thermal ALD growth of Rh on the Rh(111) surface by alternating pulses of (η5-C5H4Et)Rh(CO)2 and N2O, doses: 10 Pa for 2 s then 100 Pa for 10 s, with 5 s purges
functional: a mean-field microkinetic model on optB88-vdW//rev-vdW-DF2 (worse than guessing on published processes)
remark: this model missed its lab check; the model has no sink for the precursor's carbon, so any that stays limits growth; no sign that the precursor is stable
maximum ALD window temperature in a 50–400 °C scan: 325 °C

thermal ALD recipe for Ru on Ru(10-15) (pulse order: (EtC6H5)Ru(1,3-chd), HCOOH), doses: 10 Pa for 2 s then 100 Pa for 10 s, with 5 s purges, PhEt: ethylbenzene, chd: 1,3-cyclohexadiene
functional: a mean-field microkinetic model on RPBE//rev-vdW-DF2 (worse than guessing on published processes)
remark: this model missed its lab check; every site acts as a step edge in the model; the precursor already loosens a ligand as it lands; the model has no sink for the precursor's carbon, so any that stays limits growth; no sign that the precursor is stable
maximum ALD window temperature in a 50–400 °C scan: 225 °C

three-reactant thermal ALD of iridium on the Ir(111) facet, with an IrH(CO)4 dose, then a NH3 dose, then a H2 dose, doses: 10 Pa for 2 s then 100 Pa for 10 s then 100 Pa for 10 s, with 5 s purges
functional: a mean-field microkinetic model on RPBE//rev-vdW-DF2 (worse than guessing on published processes)
remark: this model missed its lab check; the model has no sink for the precursor's carbon, so any that stays limits growth; no sign that the precursor is stable
maximum ALD window temperature in a 50–400 °C scan: 50 °C